interstitial-type O defect near the interface of a monoclinic HfO2(001) layer on non-crystalline SiO2, 2.1 Å into the monoclinic HfO2 from interface 1, bonded to 1 O at charge +2, bonded to 1 Hf + 2 Si at charge -2; HSE06 (remark: one site in one model; a metastable level; includes a wider rearrangement of the stack; the defect moves or rebonds away from this site; not converged with the cell's size; its depth differs with its charge; this method missed its lab check); CTL (+1/0) relative to the m-HfO2 VBM: 1.19 eV; (+1/0) defect level below EC of monoclinic HfO2: 4.50 eV; thermodynamic transition level ε(+1/0) relative to the valence band maximum of amorphous SiO2: 1.73 eV; trap depth below the conduction band of amorphous SiO2, +1/0 transition: 5.74 eV